marcasite-type RuAs₂ [Pnnm, No. 58], +3% uniaxial strain along [001], other dimensions held by r2SCAN → energy relative to the unstrained cell 11.38 meV/atom, uniaxial stress, positive in tension 7.097 GPa
zinc-blende BeSe [F4̄3m, No. 216], +2.4% biaxial strain in the (111) plane by LAK → energy relative to the unstrained cell 11.52 meV/atom, mean in-plane stress, positive in tension 4.196 GPa
SrCa₂As₂ [P3̄m1, No. 164], -2.4% biaxial strain in the (0001) plane by r2SCAN → energy relative to the unstrained cell 9.034 meV/atom, mean in-plane stress, positive in tension -2.026 GPa
delafossite CuInO₂ [R3̄m, No. 166], -0.75% uniaxial strain along [11-20] by AM05 → energy relative to the unstrained cell 0.383 meV/atom, uniaxial stress, positive in tension -1.001 GPa
Bi₂O₂Se [I4/mmm, No. 139], +1.5% shear strain between [001] and [110] by PBEsol → energy relative to the unstrained cell 0.243 meV/atom, shear stress 0.287 GPa
Ga4B2As3Sb3 [P3m1], +1.5% biaxial strain in the (0001) plane, other dimensions held by MACE-MPA-0 (machine-learned potential) → energy relative to the unstrained cell 3.832 meV/atom, mean in-plane stress, positive in tension 1.735 GPa
zinc-blende ZnSe [F-43m], +3% uniaxial strain along [001] by Stillinger-Weber (force field) → energy relative to the unstrained cell 3.845 meV/atom, uniaxial stress, positive in tension 1.841 GPa
ordered CaS₀.₂₅Se₀.₇₅ [Cmmm, No. 65], -3.6% biaxial strain in the (001) plane, other dimensions held by PBEsol → energy relative to the unstrained cell 28.59 meV/atom, mean in-plane stress, positive in tension -5.640 GPa
ordered Mg₀.₅Zn₀.₅Te [P4̄m2, No. 115], +1.5% biaxial strain in the (100) plane, other dimensions held by LDA → energy relative to the unstrained cell 4.012 meV/atom, mean in-plane stress, positive in tension 1.544 GPa
SrZn₂F₆ [P3̄1m, No. 162], +2% uniaxial strain along [1-100], other dimensions held by PBEsol → energy relative to the unstrained cell 1.946 meV/atom, uniaxial stress, positive in tension 2.187 GPa
zinc-blende GaN [F-43m], -3% biaxial strain in the (110) plane, other dimensions held by r2SCAN → energy relative to the unstrained cell 33.66 meV/atom, mean in-plane stress, positive in tension -16.24 GPa
SnTaNbO₆ [Cm, No. 8], +1% biaxial strain in the (001) plane, other dimensions held by Hartree-Fock (remark: doubtful: it relaxed to a cell whose proportions differ from the given one's by over 8%) → energy relative to the unstrained cell 2.206 meV/atom, mean in-plane stress, positive in tension 2.046 GPa
tetragonal YOF [P4/nmm], +4.5% shear strain between [110] and [001] by LDA → energy relative to the unstrained cell 3.515 meV/atom, shear stress 1.962 GPa
MgCd2Te3 [Cmc21], -2.25% uniaxial strain along [001] by MACE-MPA-0 (machine-learned potential) → energy relative to the unstrained cell 2.712 meV/atom, uniaxial stress, positive in tension -1.047 GPa
orthorhombic tridymite (SiO2) [C2221], -2% uniaxial strain along [001] by MACE-MPA-0 (machine-learned potential) → energy relative to the unstrained cell 1.286 meV/atom, uniaxial stress, positive in tension -1.275 GPa
wurtzite AlN [P63mc], -2.4% biaxial strain in the (11-20) plane, other dimensions held by PET-OMAD-S (machine-learned potential) → energy relative to the unstrained cell 18.34 meV/atom, mean in-plane stress, positive in tension -12.14 GPa
SrBi₂O₄ [C2/m, No. 12], -1% uniaxial strain along [001] by r²SCAN+rVV10 → energy relative to the unstrained cell 0.164 meV/atom, uniaxial stress, positive in tension -0.306 GPa
Ti₃C₂Ge [P6₃/mmc, No. 194], -1.6% biaxial strain in the (0001) plane by SevenNet-l3i5 (machine-learned potential) → energy relative to the unstrained cell 7.535 meV/atom, mean in-plane stress, positive in tension -6.263 GPa
ordered Mg₀.₅Zn₀.₅O [P3̄m1, No. 164], +0.5% uniaxial strain along [0001] by PET-OMat-S (machine-learned potential) → energy relative to the unstrained cell 0.196 meV/atom, uniaxial stress, positive in tension 1.291 GPa
2H-GaP, +3.6% biaxial strain in the (10-10) plane, other dimensions held by r2SCAN → energy relative to the unstrained cell 32.49 meV/atom, mean in-plane stress, positive in tension 6.733 GPa
SbS [P-3m1], +1.5% shear strain between [11-20] and [0001] by PET-OMat-S+D3(BJ) (machine-learned potential) → energy relative to the unstrained cell 0.363 meV/atom, shear stress 0.302 GPa
Cd3Zn2STe4 [Cm], -2.4% biaxial strain in the (010) plane by Stillinger-Weber (force field) → energy relative to the unstrained cell 10.04 meV/atom, mean in-plane stress, positive in tension -2.323 GPa
ordered Cs₀.₅Rb₀.₅LiZnO₂ [C222, No. 21], +2% uniaxial strain along [001] by MACE-MPA-0 (machine-learned potential) → energy relative to the unstrained cell 1.717 meV/atom, uniaxial stress, positive in tension 1.775 GPa
Cd5S3Te2 [I-4m2], -0.75% uniaxial strain along [001] by optB88-vdW → energy relative to the unstrained cell 0.109 meV/atom, uniaxial stress, positive in tension -0.147 GPa
HfSnS₂Se₂ [P3̄m1, No. 164], -1.5% biaxial strain in the (0001) plane by rev-vdW-DF2 → energy relative to the unstrained cell 4.817 meV/atom, mean in-plane stress, positive in tension -2.023 GPa
zinc-blende GaAs [F4̄3m, No. 216], +1.2% uniaxial strain along [111] by MS2 → energy relative to the unstrained cell 1.423 meV/atom, uniaxial stress, positive in tension 1.609 GPa
CsAcF₄ [P4/mmm, No. 123], +3% uniaxial strain along [001], other dimensions held by r2SCAN → energy relative to the unstrained cell 4.431 meV/atom, uniaxial stress, positive in tension 2.184 GPa
Sr3Al2As3P [C2], +1.2% uniaxial strain along [100] by PBEsol → energy relative to the unstrained cell 0.909 meV/atom, uniaxial stress, positive in tension 0.939 GPa
ordered Cd₀.₂₅Hg₀.₅Zn₀.₂₅Te₀.₂₅S₀.₇₅ [Amm2, No. 38], +2.25% shear strain between [010] and [001] by GAM → energy relative to the unstrained cell 1.154 meV/atom, shear stress 0.567 GPa
Mg2ZnN2 [I4/mmm], -1% uniaxial strain along [100] by PBEsol → energy relative to the unstrained cell 0.958 meV/atom, uniaxial stress, positive in tension -2.486 GPa
Sc₃BiSeTe₅ [Cm, No. 8], -2% biaxial strain in the (100) plane by r²SCAN+rVV10 → energy relative to the unstrained cell 6.929 meV/atom, mean in-plane stress, positive in tension -1.881 GPa
ordered Sn₀.₅Si₀.₁₂₅Ge₀.₃₇₅ [Cm, No. 8], +1% uniaxial strain along [001] by SevenNet-0+D3(BJ) (machine-learned potential) → energy relative to the unstrained cell 0.329 meV/atom, uniaxial stress, positive in tension 0.365 GPa